Calculated properties

Si-terminated MnP-type NiSi(101) with a flat, clean surface, cut with its top layer 0.63 Å above the next (Si) layer, termination variant 1, primitive surface cell by LAK + Boltzmann transport (remark: the same calculation in r2SCAN missed its lab check on pure metals) => diffuseness 1 - p of electron scattering (share of drift momentum lost, 0 if specular) 0.425, added resistivity times thickness per surface of a thick film (averaged over current directions) 11.45 μΩ cm nm, added resistivity times thickness per surface of a thick film (current along [010]) 8.36 μΩ cm nm, added resistivity times thickness per surface of a thick film (current along [10-1]) 14.52 μΩ cm nm, diffuseness 1 - p of electron scattering (share of drift momentum lost, 0 if specular) (before relaxation) 0.420, added resistivity times thickness per surface of a thick film (if it were fully diffuse) 26.93 μΩ cm nm
amorphous SiO2 with 4.1 OH per nm², Si2Cl6 adsorbed, 1.45 nm² cell by transition-state theory on HSE06-D3(BJ)//r²SCAN+rVV10 (remark: not checked against measurements; one patch of a glass that a learned potential made; the slab has a lower form) => Arrhenius activation energy of molecular desorption (250 °C) 0.86 eV, log10 of the rate constant of molecular desorption in s⁻¹ (150 °C) 6.8, log10 of the rate constant of molecular desorption in s⁻¹ (250 °C) 8.8, log10 of the rate constant of molecular desorption in s⁻¹ (350 °C) 10.1, log10 of the rate constant of molecular desorption in s⁻¹ (450 °C) 11.0
bare MgO(100) surface, F atom (bonded to W, and to Mg of the surface; one of 4 alike) of intact adsorbed WF6, surface coverage 0.71 nm⁻² by r²SCAN+rVV10 (remark: a bond of the surface opens) => bond length F-W 1.93 Å, bond length F-Mg (to the surface) 2.06 Å, height above the adsorbate-free surface's top heavy atom 2.1 Å
a 5-layer stack of WSe2 in AbA BaB AcA CaC AcA stacking, sites lettered from the bottom, anions in capitals by HSE06-D3(BJ) on r²SCAN+rVV10 geometries (remark: not checked against measurements) => electrostatic potential step (vacuum above minus below) -45.7 mV, out-of-plane 2D polarization (positive upward) -0.405 pC/m
otherwise H-passivated Si(001) 2×1 strained −3.0% in plane, reaction Cl* + H* → HCl(g) (recombinative desorption; both atoms leave one Si atom) with both atoms from the first of two neighbouring top atoms that aren't dimerised (SiH-Cl and SiH-H), periodic surface cell, 2.22 nm² by transition-state theory on RPBE//r²SCAN+rVV10 (remark: r2SCAN+rVV10 missed its lab check on barriers) => log10 of the rate constant of crossing the barrier in s⁻¹ (400 °C) -2.1, log10 of the rate constant of crossing the barrier in s⁻¹ (600 °C) 1.6, log10 of the rate constant of crossing the barrier in s⁻¹ (800 °C) 3.9, log10 of the rate constant of crossing the barrier in s⁻¹ (1000 °C) 5.5
melt-quenched amorphous InGaZnO4 (quench rate 270 K/ps), O atom (bonded to 2 In and 1 Zn at 1.92 to 2.20 Å), non-defective cell, melt-quench realization 1 by LAK on r²SCAN geometries (remark: such values missed their lab check; a learned potential made the glass) => quadrupole coupling C_Q of ¹⁷O 3.61 MHz
ScPd (Pm-3m), r2SCAN structure by LAK => product ρλ of resistivity and mean free path (constant mean free path) 7.83 ×10⁻¹⁶ Ω m²
V_O in a TaN(001)-electrode stack of amorphous Al2O3, N = 8.0×10¹³ cm⁻², a-Al2O3 site coordinated to 4 Al, 3.9 Å from the electrode's outermost plane at interface 1 by r2SCAN meta-GGA (remark: one site in one model; includes another atom's leaving its site; includes a wider rearrangement of the stack; not checked against measurements) => formation energy at the electrode's Fermi level (against O2 molecules) 6.26 eV, energy to move this site's O to the nearer interface (negative if favourable) 0.92 eV
amorphous In-Ga-Zn oxide (In:Ga:Zn = 1:1:4), Zn atom (bonded to 3 O; to 4 O without the defect; 2.29 Å from the defect) at an O vacancy (charge +2; the missing O was bonded to 1 Ga and 3 Zn; nearest metals Zn at 1.8 Å, Zn at 2.3 Å, Zn at 2.3 Å, Ga at 2.3 Å and Ga at 3.2 Å) by LAK on r²SCAN geometries (remark: such values missed their lab check; a learned potential made the glass; includes a lasting rearrangement of the glass) => quadrupole coupling C_Q of ⁶⁷Zn 52.8 MHz
gaseous CrO2F, name: fluorodioxochromium by binary-encounter-Bethe (BEB) theory on Hartree-Fock orbitals with an ωB97M-V threshold (remark: not checked against measurements; its ionization threshold is unsure; Hartree-Fock's electronic state may differ from DFT's) => peak total electron-impact ionization cross section 5.94 Å², electron energy at the peak of the ionization cross section 118 eV
tetragonal Al3Hf (I4/mmm), Al vacancy (VAl), tetragonal D0_22-ordered, space group I4/mmm (No. 139) by DFT (PBEsol) (remark: the same calculation in r2SCAN missed its lab check on diffusion in compounds) => effective formation energy (stoichiometric crystal at 300 °C) 2.24 eV
pristine anatase TiO2(101), ordered monolayer of the sulfonic acid C12H26O3S (R-SO3H → RSO3* + H*, R = dodecyl, H* on a surface anion), coverage 3.45 molecules nm⁻², 2 per surface cell by BEEF-vdW on rev-vdW-DF2 geometries (remark: this kind of calculation missed its lab check; such changes were mostly too negative) => change in work function on coating (the step in the vacuum level, with no band bending) -0.46 eV